HSE06 gives Ba16Zr3Ti12RuO48 (P1) a calculated band gap Eg of 2.02 eV.

r2SCAN+rVV10 predicts that K2GeAs2 (Ibam) has a degree of elongation of the equilibrium particle shape of 1.45, an ECS flatness of 1.17, a Wulff area fraction of the main facet family of 27 %, an average surface energy of the equilibrium crystal shape of 0.36 J m⁻², a formation energy of a 5-nanometer particle of -0.423 eV per atom and a sphericity Ψ of the equilibrium particle shape of 0.91.

DD-r2SCANH with spin-orbit coupling gives Sr2ZnSi2O7 (strontium zinc silicate) (P-421m) a calculated band gap Eg of 7.81 eV.

HSE06 predicts that Ca6SiO8 (Fm-3m) has a calculated band gap Eg of 4.34 eV.